SiO₂-covered 4H-SiC(11̄00), Si atom (bonded to 3 O at 1.62 to 1.69 Å and 1 Si at 2.48 Å; 1.2 Å from the defect's centre; 3.7 Å into the amorphous SiO2 from the interface) at an O vacancy (charge 0; 2.6 Å into the amorphous SiO2 from the interface) in a stack
functional: r2SCAN ΔSCF on HSE06 geometries
remark: atoms' shifts narrowly missed their lab check; one small model of the interface; the frozen core made Si's shifts 12% too large in test molecules
Si 2p core-level shift relative to the same atom in the defect-free structure: -0.80 eV

InGaZnO₄ (space group P2/m), W–vacancy defect pair (WIn–VGa), cation-ordered model, 6-fold O-coordinated In site, mean neighbour distance 2.19 Å, spin moment 1 μB at charge +1 and 0 μB at charge 0, higher-energy local minimum at charge +1
functional: HISS + one-dimensional multiphonon theory with HSE06 coupling
remark: the same atoms are lower as another defect; from an extrapolated curve; near or past the s-wave limit, so it only shows fast capture; such values missed their lab check badly, and real capture can be far faster
hole trapping cross-section at 300 K, direct multiphonon mechanism, trap charge 0 before capture: 3.5e-14 cm²

gaseous C3H8, name: propane
functional: binary-encounter-Bethe (BEB) theory on G0W0 levels//ωB97X-D3(BJ)
remark: not checked against measurements
total ionization cross section at an incident electron energy of 15 eV: 0.787 Å²
total ionization cross section at an incident electron energy of 20 eV: 2.91 Å²
total ionization cross section at an incident electron energy of 30 eV: 6.10 Å²
total ionization cross section at an incident electron energy of 50 eV: 8.67 Å²
total ionization cross section at an incident electron energy of 70 eV: 9.19 Å²
total ionization cross section at an incident electron energy of 100 eV: 8.91 Å²

interstitial Si near the interface of SiO2 on Si(001) (model 3), 4.2 Å from interface 1 on the a-SiO₂ side, q = +2: 4 O neighbours, q = 0: 3 O + 1 Si neighbours
functional: HSE06
remark: one site in one model; the defect moves or rebonds away from this site
total spin magnetic moment (q = 0): 0.00 μB
nearest-neighbor distance of the Si atom, to O, charge state 0: 1.639 Å
intrinsic atomic orbital (IAO) partial charge of Si in charge state 0: 1.36 e

near-interface As dangling bond with two As-Ga back bonds in Al₂O₃/As-terminated GaAs(001), 0.7 Å into the GaAs from interface 1, the upper As-terminated (001) face of GaAs against Al2O3, total charge 0, reaction: among the atoms of As• + NH3, a step that breaks As-As, Al-N and N-H and forms As-N, As-H and Al-N
functional: LC-ωPBE + transition-state theory with a kT/h prefactor
remark: one path at one site in one model; a more direct path may be much lower; the dangling bond's spin starts on another atom; more than one step, with one saddle converged; not checked against measurements
log10 k_f (k_f in s⁻¹, ZPE-corrected) at 125 °C: -21.1
log10 k_f (k_f in s⁻¹, ZPE-corrected) at 400 °C: -7.0
log10(k_rev/s⁻¹) with zero-point energy correction at 125 °C: -13.2
log10(k_rev/s⁻¹) with zero-point energy correction at 400 °C: -2.3

adlayer of NO on Al-terminated D023-ZrAl₃(110), A = 1.47 nm²
functional: RPBE//rev-vdW-DF2
remark: not checked against measurements; the surface itself rearranges; at best metastable in rev-vdW-DF2
mean adsorption energy per adsorbate at 4.1 per nm² (negative values mean binding): -2.07 eV
mean adsorption energy per adsorbate at 5.4 per nm² (negative values mean binding): -1.94 eV
mean adsorption energy per adsorbate at 7.5 per nm² (negative values mean binding): -1.80 eV

gas-phase dissociation LaH(NMe2)2 → LaH(NMe2) + NMe2
functional: PBE0-D3(BJ)//ωB97X-D3(BJ)
remark: not checked against measurements
bond strength (BDE, 0 K): 3.44 eV

alpha-Al2O3 (space group R-3c), Ga on Al's site next to a vacancy of O, net spin 0 μB at charge +2 and 1 μB at charge +1, in a metastable form at charge +1
functional: DD-r2SCAN
remark: one charge is never the lowest (negative U); such values missed their lab check
vertical emission energy for recombination of a conduction band electron with the defect in charge state +2: 4.03 eV
vertical photoionization energy for electron emission from charge state +1: 7.21 eV
vertical emission energy for radiative hole capture at charge state +1: 2.94 eV
vertical photoionisation energy for hole release from charge state +2: 6.12 eV

amorphous indium-zinc oxide (1:3 In:Zn), In atom (with a share of the trapped electrons; neighbours O at 2.12, 2.16 and 2.18 Å; H at 2.01 Å; nearest metal Zn at 2.68 Å; 1.53 Å from the defect) at an O vacancy holding one H (charge -1; as H on metal; the missing O was bonded to 1 In and 3 Zn; nearest metals In at 1.5 Å, Zn at 1.8 Å, Zn at 1.9 Å, Zn at 2.2 Å and In at 3.3 Å)
functional: r2SCAN
remark: a learned potential made the glass; it may ionize in a larger cell; metals trap two of the electrons, and in HSE06 such forms are almost never as stable as charge +1
defect-induced increase in the s-electron population of the atom's sphere: 0.07

acid dissociation [Pb(HSO₄)(H₂O)₆]⁺ ⇌ [Pb(SO₄)(H₂O)₃] + 3 H₂O + H⁺ in water, ligand, in any protonation state: sulfate
functional: ωB97M-V/SMD//B3LYP-D4 with 12 explicit outer waters
remark: this method missed its lab check; the method's mean absolute error on like measurements is 1.6 log units
pKa value at 25 °C: 0.9
standard reaction free energy ΔG° at 25 °C: 5.0 kJ/mol

MgO (space group Fm3̄m), Li–N defect pair (LiMg–NO), charge +3, spin 1/2, about Cs symmetry, nucleus: O with 1 N at 1.36 Å and 4 Mg at 2.13 to 2.41 Å, 1.36 Å from the atom with the most spin, mean of 2 alike
functional: HSE06
¹⁷O principal hyperfine coupling constant (smallest in magnitude): 9.94 MHz
¹⁷O principal hyperfine coupling constant (middle by magnitude): 12.4 MHz
¹⁷O A-tensor eigenvalue of largest magnitude: -78.2 MHz
core contribution to the ¹⁷O Fermi contact term: 22.5 MHz

non-crystalline In–Ga–Zn oxide with [In]:[Ga]:[Zn] = 5:1:6, Zn atom (bonded to 4 O; 2.46 Å from the defect) at interstitial H (charge -1; as a hydroxyl; nearest metals Zn at 2.5 Å, Zn at 2.6 Å, Ga at 2.7 Å, In at 2.7 Å and In at 2.8 Å)
functional: r2SCAN
remark: such values missed their lab check; a learned potential made the glass; it may ionize in a larger cell; metals trap two of the electrons, and in HSE06 such forms are almost never as stable as charge +1; includes a lasting rearrangement of the glass
C_Q(⁶⁷Zn): 29.9 MHz
electric field gradient asymmetry parameter: 0.67

the reaction SiHCl3* → SiCl3* + H* on Si-terminated IrSi(011) (axes b < a < c) precovered with 7.6 Cl per nm², 1.57 nm² cell
functional: harmonic transition-state theory on rev-vdW-DF2
remark: this method missed its lab check on clean surfaces' barriers; the layer rearranges into a higher form than its reference, and a lower one may exist; may be too fast, as any rise to the separated fragments isn't counted
200 °C forward rate constant, log10(k/s⁻¹): -1.0
300 °C forward rate constant, log10(k/s⁻¹): 1.1
400 °C forward rate constant, log10(k/s⁻¹): 2.6
log10 of the reactive sticking probability at 300 °C, assuming no blocking by the layer: -12.5

hydroxylated (101) face of α-cristobalite SiO₂ with 4.9 OH nm⁻² present as single silanols, band of the O-H stretch of OH bonded to Hf (the higher in wavenumber of 2 such; one mode per cell) at the reacting site before the step O-HfCl(OH)2* + H2O → O-Hf(OH)3* + HCl (earlier: HfCl4 binds at O-H and loses Cl as HCl, then H2O replaces the grafted group's Cl with OH, releasing HCl (twice)), simulation cell of 1.6 nm²
functional: rev-vdW-DF2
remark: not checked against measurements
infrared intensity per cell for polarization perpendicular to the surface: 5.3 km/mol

dimerized Ge(100)-(2×1) surface with one Cl per dimer atom, after 12.5 O/nm² are adsorbed, reaction 1/2 O2(g) → O(surface), cell area 1.28 nm²
functional: HSE06//r2SCAN+rVV10
remark: r2SCAN+rVV10 missed its lab check on metals; a rebuilt layer, which a real surface needn't reach
average reaction energy from zero to this coverage: -2.39 eV
average reaction energy from 6.2 per nm² to this coverage: -2.50 eV

OH-terminated m-ZrO₂(1̄11) (4.5 bridging OH nm⁻²), O atom (bonded to C, and to Zr of the surface) of intact adsorbed tricarbonyl(1,3-cyclohexadiene)ruthenium, at a coverage of 0.75/nm²
functional: PBEsol ΔSCF on r2SCAN+rVV10 geometries
remark: not checked against measurements
core-level O 1s binding-energy shift (relative to O bonded to C in gaseous Ru(chd)(CO)3): -0.55 eV

vacant Ga site near the interface of an amorphous HfO₂ overlayer on amorphous InGaZnO₄, 1.0 Å into the a-InGaZnO₄ from interface 1
functional: HSE06
remark: one site in one model; one charge is only metastable; the glass itself may hold the carrier; the defect moves or rebonds away from this site; includes a wider rearrangement of the stack; this method missed its lab check
(-1/-2) charge transition level above the VBM of amorphous InGaZnO₄: 3.60 eV
(-1/-3) charge transition level above the VBM of amorphous InGaZnO₄: 2.74 eV

beta-Ga2O3 (space group C2/m), Li on Ga's site next to N on O's site, charge +2, spin 1/2, on the Ga site with 4 O at a mean 1.84 Å and the O site with 3 Ga at a mean 1.87 Å, about C1 symmetry, nucleus: Ga with 4 O at 1.83 to 1.88 Å, 5.49 Å from the atom with the most spin
functional: DD-PBE0 on HSE06 geometries
e²qQ/h for ⁶⁹Ga: 14.6 MHz
N↑ − N↓ in the atom's Voronoi cell: 0.001 electrons

amorphous indium-gallium oxide (1:2 In:Ga), O atom (bonded to 1 In and 2 Ga; 3.28 Å from the defect) at an O vacancy holding one H (charge -1; as H on metal; the missing O was bonded to 1 In and 2 Ga; nearest metals Ga at 1.7 Å, Ga at 1.9 Å, In at 2.2 Å, In at 3.2 Å and Ga at 3.5 Å)
functional: r2SCAN
remark: such values missed their lab check; a learned potential made the glass; the structure isn't a minimum in HSE06; metals trap two of the electrons, and in HSE06 such forms are almost never as stable as charge +1; the sign means little, as η is near 1
C_Q(¹⁷O): 3.99 MHz
electric field gradient asymmetry parameter: 0.94

Be and Zr co-doped wurtzite GaN (25% and 25% of cation sites, respectively), stress-free, Ga₂₄Be₁₂Zr₁₂N₄₈ SQS supercell, one configuration
functional: HSE06
remark: not checked against measurements
piezoelectric coupling coefficient k_t^2: 7.3 %

Ta₂AlC (space group P6₃/mmc), Li diffusing by the vacancy mechanism, substitutional on the Al site, paired with V_Al
functional: RPBE on r2SCAN geometries
remark: not checked against measurements; activation energies built on it missed their lab check
migration energy in the (001) plane: 0.79 eV
maximum saddle-point energy of the dopant-moving jumps, with the lowest dopant–vacancy pair as zero: 0.79 eV

amorphous Hf0.5Zr0.5O2 on amorphous SiO2, O atom (bonded to 2 Hf at 1.91 to 1.98 Å with an angle of 119°; 2.3 Å from the defect's centre; 0.2 Å into the amorphous SiO2 from the interface) at interstitial H (charge -1; 2.5 Å into the amorphous SiO2 from the interface) in a stack
functional: HSE06
remark: one small model of the interface
IAO partial charge on O in the ground state: -0.75 e

the product complex of the gas-phase protolysis Ta((CH3)3CN)(N(CH3)2)3 + CH3OH → Ta((CH3)3CN)(N(CH3)2)2(CH3O) + HN(CH3)2, singlet
functional: ωB97X-D3(BJ)
entropy with respect to the infinitely separated reactants (298 K, 1 bar): -170.8 J/(mol K)
Hirshfeld fragment charge (first reactant): 0.11 e

GaN(10-10), with one F on each top Ga and one H on each top N, etch step *GaF + HCl(g) → *GaF-Cl + H (on 1 N) (HCl splitting its H-Cl bond), 0.99 nm² cell
functional: r2SCAN+rVV10
Ga-Cl distance at the transition state (a bond that the reaction forms): 2.67 Å
scissile Cl–H bond length in the transition structure: 1.62 Å
TS imaginary frequency (lower bound): 1012 cm-1

amorphous indium-zinc oxide (1:1 In:Zn), O atom (bonded to 1 In and 3 Zn at 1.95 to 2.17 Å), defect-free, melt-quenched sample 6
functional: r2SCAN
remark: such values missed their lab check; a learned potential made the glass
C_Q(¹⁷O): 2.81 MHz
electric field gradient asymmetry parameter: 0.64

dissociation of adsorbed SiHCl₃ into adsorbed SiCl₃ and H on Br-covered, Si-terminated tetragonal MoSi₂(112) (6.5 Br nm⁻²), A = 1.24 nm²
functional: r2SCAN+rVV10//rev-vdW-DF2
remark: the same calculation in rev-vdW-DF2 missed its lab check on clean surfaces' barriers; the surface itself rearranges; the layer rearranges into a lower form than its reference; the layer has a lower arrangement that the search missed; counts from the reactant's rearranged layer; the top may be too high, as its layer is in a higher form than the reactant's
E_TS − E_IS, with the adsorbed reactant as initial state: 1.50 eV

regular Al–O bond near the a-Al₂O₃/monolayer WSe₂ interface, 1.8 Å into the amorphous Al2O3 from interface 1, total charge 0, reaction: among the atoms of Al-O + H2, a step that breaks Al-O and H-H and forms Al-H, Al-O and O-H
functional: r2SCAN+rVV10
remark: one path at one site in one model; a more direct path may be much lower; not checked against measurements
forward barrier height: 1.39 eV
E_TS − E_FS: 0.90 eV

Ti₂AlC (space group P6₃/mmc), N trapped at a vacancy of Al
functional: r2SCAN+rVV10 on rescaled r2SCAN geometries
remark: not checked against measurements
log10 of the vacancy concentration per host atom required to trap 50% of the N at 100 °C: -3.3
log10 of the vacancy concentration per host atom required to trap 50% of the N at 400 °C: -2.4
log10 of the vacancy concentration per host atom required to trap 50% of the N at 800 °C: -2.0

MgAl₂O₄ spinel, interstitial Ti atom (Tiᵢ)
functional: DD-RSH-CAM
nearest-neighbour Ti–O distance, charge state +4: 1.85 Å
nearest-neighbour Ti–O distance, charge state +3: 2.02 Å
nearest-neighbour Ti–O distance, charge state +2: 2.11 Å
nearest-neighbour Ti–O distance, charge state +1: 2.08 Å
nearest-neighbour Ti–O distance, charge state 0: 1.88 Å
nearest-neighbour Ti–O distance, charge state -2: 2.01 Å

monoclinic HfO2 (space group P21/c), F on O's site next to In on Hf's site, charge -1, spin 1/2, on the O site with 3 Hf at a mean 2.08 Å, about C1 symmetry, nucleus: In with 6 O at 2.16 to 2.41 Å and 1 F at 2.28 Å, part of the defect and with the most spin
functional: DD-PBE0 on HSE06 geometries
remark: this charge is never the stable one; the sign means little, as η is near 1
¹¹⁵In nuclear quadrupole coupling constant: -102 MHz

cubic Y₂O₃ (space group Ia3̄), Bi replacing Y (BiY), charge +1, spin 1/2, on the Y site with 6 O at a mean 2.28 Å, about S6 symmetry, nucleus: O with 4 Y at 2.24 to 2.33 Å, 4.7 Å from the atom with the most spin, mean of 6 alike
functional: HSE06
remark: this charge is never the stable one
¹⁷O principal hyperfine coupling constant (smallest in magnitude): -0.42 MHz
¹⁷O principal hyperfine coupling constant (middle by magnitude): -0.53 MHz
¹⁷O A-tensor eigenvalue of largest magnitude: -2.87 MHz
core contribution to the ¹⁷O Fermi contact term: 0.64 MHz

the gas-phase abstraction Ga(C2H5)3 + F → Ga(C2H4)(C2H5)2 + HF
functional: PW6B95-D3(BJ)//ωB97X-D3(BJ)
molar reaction enthalpy Δ_rH at T = 298 K: -196.5 kJ/mol